When a free-standing (111) film of 5 cation layers cut from non-polar orthorhombic (Pbcn) HfO2 (indexed on a 4.9 × 5.7 × 5.2 Å cell, with 4 H2O taken up on each face per 48 Å² cell) is calculated with one-shot HSE06 on r2SCAN+rVV10 orbitals and geometries (remark: the same calculation in r2SCAN+rVV10 missed its lab check), the γ$_{surf}$ (mean of both faces, relative to the crystal and free H2O at 0 K) is -0.2 J m-2 and the integral adsorption energy per H$_2$O, starting from the uncovered film (negative for exothermic uptake) is -1.196 eV.
When a vacuum-separated ZrO$_2$ (110) slab containing 6 cation planes and constructed from the tetragonal structure (space group P42/nmc) (hkl in the 3.6 × 3.6 × 5.2 Å cell setting, 2 H$_2$O/26 Å² adsorbed on each face) is calculated with r2SCAN on r2SCAN+rVV10 geometries (remark: the same calculation in r2SCAN+rVV10 missed its lab check), the γ$_{surf}$ (mean of both faces, relative to the crystal and free H2O at 0 K) is -0.3 J m-2 and the integral adsorption energy per H$_2$O, starting from the uncovered film (negative for exothermic uptake) is -1.758 eV.
We ran HSE06 on r2SCAN+rVV10 geometries on a polar o-phase (Pca21) Hf$_{0.5}$Zr$_{0.5}$O$_2$ (100) film with 6 layers of metal ions and vacuum on both sides (polar c axis, layer-by-layer Hf/Zr ordering, 1 adsorbed NH$_3$ per face per 26 Å² surface unit cell) (remark: not checked against measurements) and found that its γ$_{surf}$ (mean of both faces, relative to the crystal and free NH3 at 0 K) is 0.8 J m-2, its excess energy over the bulk monoclinic (P21/c) polymorph and free NH$_3$ molecules at 0 K is 290.1 meV per cation, its bulk energy of the parent phase with respect to monoclinic P21/c bulk is 66.5 meV per cation and its integral adsorption energy per NH$_3$, starting from the uncovered film (negative for exothermic uptake) is -0.964 eV.